Simulation summary

Si(111), each top Si atom capped by one F, after adsorption of 10.4 F nm⁻², removal of one surface atom as SiF4(g), A = 1.15 nm² per surface cell
functional: HSE06//r²SCAN+rVV10
remark: not checked against measurements; a rebuilt layer, which a real surface needn't reach; an upper bound
removal energy (at the easiest site found, with any ligands taken from the surface): 0.19 eV

initially unpassivated ZrN(100) with oxygen adsorbed to an areal density of 19.1 atoms/nm², removal of one surface atom as ZrO2(g), A = 0.84 nm² per surface cell
functional: r²SCAN+rVV10
remark: not checked against measurements; a rebuilt layer, which a real surface needn't reach; an upper bound; the slab may be too thin
removal energy (at the easiest site found, with any ligands taken from the surface): 9.43 eV

HN(CH3)2 adsorbed on Al-terminated γ-TiAl(110) precovered with 17.5 Al per nm², lateral cell area: 1.37 nm²
functional: RPBE//rev-vdW-DF2
remark: the same calculation in rev-vdW-DF2 missed its lab check on clean surfaces
adsorption energy (negative if bound): -0.46 eV
change in adsorption energy from the clean surface (positive if weaker): 0.10 eV

H-decorated V_Ga near the Al2O3/GaN(0001) interface, depth 3.4 Å in the GaN, Ga-polar (0001) face against Al2O3, interface 1
functional: hybrid DFT (HSE06)
remark: one site in one model
net spin moment (charge state +1): 1 μB
length of the H atom's shortest bond, to N (charge state +1): 1.024 Å
intrinsic atomic orbital (IAO) charge of the H atom (charge state +1): 0.30 e
largest Hirshfeld spin of one atom, on N (charge state +1): 0.74 μB

Si interstitial defect near the interface between SiO2 and the underlying Si3N4, a-Si3N4, 2.4 Å from interface 1, neighbours 2 N + 1 O + 1 Si at q = +2, 2 N + 1 Si at q = -2
functional: HISS
remark: one site in one model; includes a wider rearrangement of the stack; the same calculation in HSE06 missed its lab check
transition level above valence band of amorphous Si3N4 (+2/+1): 1.23 eV

amorphous In-Ga-Zn-O (In:Ga:Zn = 1:3:2), O atom (bonded to 2 Ga and 1 Zn; 3.91 Å from the defect) at interstitial H (charge -1; as a hydroxyl; nearest metals Ga at 2.5 Å, Zn at 2.5 Å, Zn at 2.6 Å, Ga at 2.7 Å and In at 2.9 Å)
functional: HSE06 on r²SCAN geometries
remark: such values missed their lab check; a learned potential made the glass; metals trap two of the electrons, and in HSE06 such forms are almost never as stable as charge +1; includes a lasting rearrangement of the glass
quadrupole coupling C_Q of ¹⁷O: 4.68 MHz

gaseous MoO2Me, name: methyldioxomolybdenum
functional: G0W0@ωB97X-D3(BJ)//ωB97X-D3(BJ)
remark: not checked against measurements
binding energy of occupied level 1 (counted from the highest, with levels of like energy grouped): 8.9 eV
binding energy of occupied level 2 (counted from the highest, with levels of like energy grouped): 11.0 eV
binding energy of occupied level 3 (counted from the highest, with levels of like energy grouped): 11.3 eV
binding energy of occupied level 4 (counted from the highest, with levels of like energy grouped): 12.4 eV
binding energy of occupied level 5 (counted from the highest, with levels of like energy grouped): 12.8 eV
binding energy of occupied level 6 (counted from the highest, with levels of like energy grouped): 13.1 eV

an O dangling bond (backed by one Si) near the interface of SiO2 on the polar faces of 4H-SiC, 3.3 Å into the amorphous SiO2 from interface 1, the Si face, (0001), of 4H-SiC against SiO2, total charge +1, reaction: among the atoms of O-H + H on an anion, a step that breaks Si-C, O-H and O-H and forms C-H and O-H
functional: r²SCAN + transition-state theory with a kT/h prefactor
remark: one path at one site in one model; a more direct path may be much lower; an end point may not be fully relaxed; more than one step, with one saddle converged; the same calculation in HSE06 missed its lab check
log10 of the zero-point-corrected forward rate per second (at 125 °C): -1.6
log10 of the zero-point-corrected forward rate per second (at 400 °C): 4.6

Hf1 O2 [No. 29], N at the O position next to N at the O position (N_O–N_O), charge -1, spin 1/2, on the O site with 3 Hf at a mean 2.10 Å and the O site with 4 Hf at a mean 2.18 Å, about C1 symmetry, nucleus: N with 3 Hf at 2.10 to 2.17 Å, part of the defect and with the most spin
functional: hybrid DFT (HSE06)
remark: this charge is never the stable one; the electron may be partly the host's own
net p spin on the atom (in its PAW sphere): 0.510 electrons

silicon vacancy (V_Si) in the vicinity of the Si(001)-HfO2 interface, 1.6 Å into the Si from interface 2, the lower (001) face of Si against HfO2, at a site bonded to 4 Si
functional: TASK
remark: one site in one model; includes a wider rearrangement of the stack; a charge may be bound only by the small cell; the same calculation in HSE06 missed its lab check
transition level above valence band of Si (-1/-2): 0.89 eV

monoclinic (P21/c) Hf0.5Zr0.5O2 with Sc on 12.5% of the cation sites and W on 6.25% of the cation sites, stress-free, one quasi-random Hf13Zr13Sc4W2O64 cell
functional: DFT (PBEsol)
remark: not checked against measurements
shortest edge of the pseudocubic cell: 5.093 Å
middle edge of the pseudocubic cell: 5.175 Å
longest edge of the pseudocubic cell: 5.259 Å

Rh(CO)2(ads) → Rh(CO)(ads) + CO(ads) on RhAl(110) (Al/Rh termination, Al precoverage 11.9 nm⁻²), lateral cell area: 1.01 nm²
functional: harmonic transition-state theory on optB88-vdW//rev-vdW-DF2
remark: the same calculation in rev-vdW-DF2 missed its lab check on clean surfaces' barriers; the surface itself rearranges; the barrier may be too high, as the path starts above the reactants' lowest state
log10 of the backward rate constant in s⁻¹ (300 °C, per site at unit coverages): 4.0

diffusion of niobium in bulk ruthenium
functional: DFT (PBEsol)
remark: the same calculation in r2SCAN missed its lab check
migration barrier of the pair of substitutional Nb and a vacancy on Ru sites: 2.44 eV

aqueous Ge(SiH3)3-OH + HF + H3O⁺ reaction (Ge–O cleavage, SiGe cluster model), 3 extra waters included explicitly, relative to the preassociated etchant at 1 M, direct path without adduct, other than the lowest found
functional: ωB97M-V/C-PCM//B3LYP-D4
remark: this method missed its lab check; rough, as a constrained structure stands in for a saddle
Gibbs energy barrier at 25 °C (largest rise from the reactants or any minimum reached first): 31.0 kJ/mol

amorphous Ga2O3, O atom (bonded to 3 Ga; 3.93 Å from the defect) at interstitial H (charge -1; as a hydroxyl; nearest metals Ga at 2.4 Å, Ga at 2.5 Å, Ga at 2.8 Å, Ga at 3.0 Å and Ga at 3.0 Å)
functional: DFT (r2SCAN)
remark: not checked against measurements; a learned potential made the glass; metals trap two of the electrons; includes a lasting rearrangement of the glass; without the cell's charged background, about 0.2 eV higher per unit of positive charge; with the core hole its sign may differ
initial-state O 1s binding-energy shift (relative to its element's mean in the defect-free film): -0.20 eV
initial-state O 1s binding-energy shift (relative to the same atom without the defect): -0.17 eV

Al1 Ir1 [No. 221], interstitial Ar atom (Ar_i), most favorable position, Ar surrounded by 4 Al and 2 Ir atoms
functional: DFT (r2SCAN)
remark: the real crystal is probably full of vacancies, unlike this ideal one; rough, from a coarse k-mesh
relaxation volume: 29.3 Å³

gaseous Ni(C14H14) (C14H14 has SMILES C(=CCc1cc[cH-]c1)Cc1cc[cH-]c1), from the crystal with space group P21/c, 8 formula units per primitive cell
functional: r²SCAN on an unrelaxed geometry taken from a crystal
energy of the S = 0 state relative to the S = 1 state: 92 kJ/mol

thermal ALD of Ti5Si3 on Si/Ti-terminated Ti5Si3(0001) using TiF4, SiCl4 and H2 in sequence, doses: 10 Pa for 2 s then 100 Pa for 10 s then 100 Pa for 10 s, with 5 s purges
functional: a mean-field microkinetic model on optB88-vdW//rev-vdW-DF2 (worse than guessing on published processes)
remark: this model missed its lab check; some by-products' volatility is assumed; etching; that may be false, as this functional puts deposition too far uphill
net Si growth per cycle (300 °C): -1.0 atoms/nm²
net Ti growth per cycle (300 °C): -1.7 atoms/nm²

Ga-Zn-O in the amorphous phase (Ga:Zn at. ratio 2:1), Ga atom (bonded to 4 O; 3.47 Å from the defect) at interstitial H (charge -1; as a hydroxyl; nearest metals Ga at 2.4 Å, Ga at 2.5 Å, Ga at 2.6 Å, Ga at 2.8 Å and Zn at 3.0 Å)
functional: DFT (r2SCAN)
remark: not checked against measurements; a learned potential made the glass; metals trap two of the electrons; includes a lasting rearrangement of the glass; without the cell's charged background, about 0.2 eV higher per unit of positive charge; with the core hole its sign may differ
initial-state Ga 1s binding-energy shift (relative to its element's mean in the defect-free film): 0.30 eV
initial-state Ga 1s binding-energy shift (relative to the same atom without the defect): -0.20 eV

ordered Hf0.5Zr0.5O2 [No. 7], Al at the Hf position next to W at the Hf position (Al_Hf–W_Hf), polar orthorhombic phase, Hf and Zr in alternate (001) planes, charge 0, spin 1/2, about C1 symmetry, nucleus: O with 1 W at 2.04 Å, 2 Zr at 2.15 to 2.34 Å and 1 Hf at 2.31 Å, 2.04 Å from the atom with the most spin
functional: hybrid DFT (HSE06)
isotropic ¹⁷O hyperfine coupling a: 0.30 MHz
axial ¹⁷O hyperfine coupling b (A∥ = a + 2b): -5.21 MHz
quadrupole coupling eQVzz/h of ¹⁷O: -2.15 MHz
field-gradient asymmetry η: 0.64
net spin on the atom (in its Voronoi cell): 0.041 electrons
net p spin on the atom (in its PAW sphere): 0.012 electrons

amorphous HfAl2O5, reaction Al-O + H2 → Al-H + H-O of one molecule with one Al-O bond, at one 1.79 Å bond picked as typical, with the attacked Al bonded to 4 O, and the leaving O to 1 Al and 2 Hf at angles of 120° and 128° to the bond, in the product
functional: r²SCAN+rVV10
remark: a learned potential made the glass; other bonds change too; the attacked bond doesn't fully break
distance from the attacked Al to the leaving O: 1.95 Å
distance from the attacked Al to the molecule's attacking H: 1.70 Å
distance from the molecule's attacking H to the transferred H: 2.50 Å
distance from the leaving O to the transferred H: 1.00 Å

the reaction Mo(PhEt)2(g) → Mo(s) + PhEt(g) + cyclo[C(CHCH2)CHCHCHCHCH](g) + H2(g), PhEt: ethylbenzene
functional: ωB97M-V with measured sublimation enthalpies
remark: this method missed its lab check
reaction enthalpy at 298 K: -0.68 eV

missing oxygen atom in amorphous In-Ga-Zn oxide with In, Ga and Zn in the atomic ratio 10:1:1, sample #5 (177 atoms), Fermi level at the CBM, relative to ½O2
functional: HISS
remark: a learned potential made the glass; not checked against measurements
formation energy at the most stable site (charge +2): 1.95 eV

hexagonal La2O3 [P-3m1], Si on La's site next to a vacancy of La, charge -2, C1 but nearly Cs symmetry, local vibrational mode: the 2nd highest of 5, mainly a stretch of O-Si
functional: DFT (r2SCAN)
remark: its lab check passed, but had no case like this
harmonic wavenumber: 828 cm-1
harmonic wavenumber (³⁰Si in place of ²⁸Si at the defect's Si): 821 cm-1
harmonic wavenumber (¹⁸O in place of ¹⁶O at an O 1.65 Å from the defect's Si): 801 cm-1

Al1 N1, Y at the Al position next to Y at the Al position (Y_Al–Y_Al), charge -1, spin 1/2, about Cs symmetry, nucleus: Al with 4 N at 1.86 to 1.94 Å, 3.08 Å from the atom with the most spin
functional: hybrid DFT (HSE06)
remark: the sign means little, as η is near 1
quadrupole coupling eQVzz/h of ²⁷Al: -4.25 MHz
field-gradient asymmetry η: 0.92

(100) ScF3 at the fivefold site, ligand transfer F* + SiCl2(CH3)2 → Cl* + SiFCl(CH3)2, which hands Cl to a top Sc atom (originally bonded to 5 F), A = 1.62 nm² per surface cell
functional: RPBE//r²SCAN+rVV10
remark: r2SCAN+rVV10 missed its lab check on barriers; a more strongly bound state lies off this path
overall barrier (largest rise from any state to a later one, desorption included): 1.14 eV

reaction of the F⁻ anion with Si(OH)F2–GeH3 (model compound for SiGe) that cleaves the Si–Ge linkage in water, microsolvated by 3 extra waters, 1 mol/L etchant, associative route
functional: ωB97M-V/C-PCM//B3LYP-D4
remark: this method missed its lab check; the change with temperature is unreliable; ωB97M-V's barriers for Ge and SiGe are far above those from measured etch rates
log10 of the Eyring rate per bond in s⁻¹ (80 °C, 1 mol/L of etchant): 6.1

P2O5-SiO2 glass with an atomic ratio Si:P of 8:1 (model composition Si32P4O74), reaction P-O + HBr → P-Br + H-O of one molecule with one P-O bond, single 1.6 Å bond picked for low TS energy, attacked P 4-fold coordinated by O, leaving O 2-fold coordinated by P, bond angle at that O 133°
functional: r²SCAN+rVV10
remark: not checked against measurements; the glass is a bond-switching model
energy of the molecule beside the bond before it reacts (relative to the free gas and the empty glass): -0.10 eV

Cu(dmap)2 adsorbed on Al-terminated θ-CuAl2(001) precovered with 16.4 H per nm², 1.83 nm² cell, dmap: 1-dimethylamino-2-propoxide
functional: RPBE//rev-vdW-DF2
remark: the same calculation in rev-vdW-DF2 missed its lab check on clean surfaces; the surface itself rearranges; a bond is so stretched that an adsorbate may be little more than its pieces; the layer rearranges into a higher form than its reference, and a lower one may exist; an adsorbed state may be short-lived; it may split as it lands; may include a further rebuilding of the surface
adsorption energy (negative if bound): -0.65 eV
change in adsorption energy from the clean surface (positive if weaker): 2.00 eV

C [No. 227], substitutional Al impurity next to an interstitial H atom (Al_C–H_i), spin state with total moment 0 μB for defect charge 0 and 1 μB for defect charge -1
functional: DD-r²SCAN
remark: the pair isn't bound at some charges; other motions may carry the capture; one vibration describes it poorly; the carrier changes its orbital on the way; from an extrapolated curve; such barriers missed their lab check, and real ones can be far lower
Marcus capture barrier (hole capture at charge -1): 0.43 eV

InAlP2 (P-4m2) with Se on 1.56% of the P sites (3.4×10²⁰ cm⁻³), ordered alloy, periodic array of neutral dopants, at the undoped r2SCAN lattice, no spin-orbit coupling
functional: DFT (r2SCAN)
remark: the same calculation in HSE06 missed its lab check
theoretical change in the band gap (undoped host with as many electrons in jellium): -0.005 eV

single boron atom on the (111) face of palladium
functional: DFT (PBEsol)
distance to the nearest Pd atom (at its lowest site): 1.92 Å
height above the clean surface's outermost atom (at its lowest site): 1.00 Å
Bader charge (at its lowest site): 0.62 e
magnitude of its Hirshfeld spin moment (at its lowest site): 0.00 μB
energy in the hcp hollow less that in the fcc hollow: -0.067 eV